{"compound": "HgCd2Se2S", "space_group": "Cmc21, orthorhombic", "system": "holes", "method": "r2SCAN + SOC", "remark": "The undoped crystal's own electrons and holes change the coefficient by 10 μV/K or more up to 10¹⁸ per cm³ at 600 K and up to 10¹⁹ at 900 K, and the second set's often at heavier doping and lower temperature too. Those values, of which some even have their sign reversed, hang on the gap, and on giving electrons and holes the same relaxation time. r2SCAN usually makes a gap too narrow. HSE06 gives these bands a gap of 1.11 eV", "Seebeck coefficient α for a doping density of 1e+18/cm³ at 300 K [μV K⁻¹]": 510, "Seebeck coefficient α for a doping density of 1e+19/cm³ at 300 K [μV K⁻¹]": 316, "Seebeck coefficient α for a doping density of 1e+20/cm³ at 300 K [μV K⁻¹]": 145, "Seebeck coefficient α for a doping density of 1e+21/cm³ at 300 K [μV K⁻¹]": 58}
{"compound": "MgCd4O5", "space_group": "I4/m, tetragonal", "system": "holes", "method": "HSE06 + SOC", "Seebeck coefficient α for a doping density of 1e+18/cm³ at 600 K [μV K⁻¹]": 803, "Seebeck coefficient α for a doping density of 1e+19/cm³ at 600 K [μV K⁻¹]": 605, "Seebeck coefficient α for a doping density of 1e+20/cm³ at 600 K [μV K⁻¹]": 407, "Seebeck coefficient α for a doping density of 1e+21/cm³ at 600 K [μV K⁻¹]": 213}
{"compound": "palladium(II) bromide", "space_group": "C2/c, monoclinic", "system": "temp. 300 K", "method": "r2SCAN+rVV10", "median heat-carrier MFP [nm]": 8.8, "median speed of heat-carrying phonons [km s⁻¹]": 1.3, "median phonon lifetime (heat-carrying modes) [ps]": 6.3}
{"compound": "Zn2SnGeAs4", "space_group": "I-4", "method": "r²SCAN", "one-dimensional rms displacement of Zn atoms at 298 K [Å]": 0.109, "one-dimensional rms displacement of Sn atoms at 298 K [Å]": 0.094, "one-dimensional rms displacement of Ge atoms at 298 K [Å]": 0.090, "one-dimensional rms displacement of As atoms at 298 K [Å]": 0.092}
{"compound": "gallium(II) sulfide", "space_group": "R3m, rhombohedral", "method": "r2SCAN and r2SCAN+rVV10", "largest linear electro-optic coefficient [pm/V]": 1.86, "largest EO figure of merit n³r [pm/V]": 30.1, "largest electro-optic n³r normalised to the permittivity along the field [pm/V]": 3.21}
{"compound": "CsCl-type cesium auride", "system": "electrons", "method": "HSE06 + SOC", "Seebeck coefficient α for a doping density of 1e+18/cm³ at 900 K [μV K⁻¹]": -571, "Seebeck coefficient α for a doping density of 1e+19/cm³ at 900 K [μV K⁻¹]": -375, "Seebeck coefficient α for a doping density of 1e+20/cm³ at 900 K [μV K⁻¹]": -189, "Seebeck coefficient α for a doping density of 1e+21/cm³ at 900 K [μV K⁻¹]": -67}
{"compound": "AgGeNbO5", "space_group": "C2/c, monoclinic", "method": "r²SCAN", "remark": "has imaginary modes; without LO-TO splitting", "maximum zone-center phonon frequency (no LO-TO splitting) [cm⁻¹]": 916}
{"compound": "CsSnF3", "space_group": "Pnma", "method": "r²SCAN", "percentage lattice strain Δa/a at 1% volume dilatation": 0.70, "per cent change in b-axis length for a unit-cell volume change of 1 per cent": -0.01, "percentage change in lattice constant c for a volume change of 1%": 0.31}
{"compound": "AgBiCr2O8", "space_group": "I-4, tetragonal", "system": "electrons", "method": "r2SCAN + SOC", "remark": "The undoped crystal's own electrons and holes change the coefficient by 10 μV/K or more up to 10¹⁸ per cm³ at 900 K, and the second set's often at heavier doping and lower temperature too. Those values hang on the gap, and on giving electrons and holes the same relaxation time. r2SCAN usually makes a gap too narrow. HSE06 gives these bands a gap of 2.28 eV", "Seebeck coefficient α for a doping density of 1e+18/cm³ at 900 K [μV K⁻¹]": -737, "Seebeck coefficient α for a doping density of 1e+19/cm³ at 900 K [μV K⁻¹]": -589, "Seebeck coefficient α for a doping density of 1e+20/cm³ at 900 K [μV K⁻¹]": -392, "Seebeck coefficient α for a doping density of 1e+21/cm³ at 900 K [μV K⁻¹]": -193}
{"compound": "SrCaMgSi2O7", "space_group": "P21, monoclinic", "method": "r²SCAN", "maximum thickness-shear-mode (TSM) coupling coefficient k² [%]": 1.9, "largest effective transverse piezoelectric coefficient of a clamped film [C m⁻²]": 0.37, "maximum energy harvesting figure of merit [GPa]": 1.5}
{"compound": "BaLa(BO3)2", "space_group": "C2/c", "method": "r²SCAN", "mean Ba on-site force constant [N/m]": 62, "mean La on-site force constant [N/m]": 112, "mean B on-site force constant [N/m]": 536, "mean O on-site force constant [N/m]": 257}
{"compound": "Al6Ge5", "space_group": "R-3c", "system": "Al 2p core level, reference: aluminium, in space group 225", "method": "r²SCAN", "core-electron binding energy (CEBE) measured from the VB top [eV]": 72.85, "XPS chemical shift [eV]": 0.15, "initial-state term of the binding energy shift ΔE_B [eV]": -0.04, "relaxation contribution to the binding energy shift [eV]": 0.19}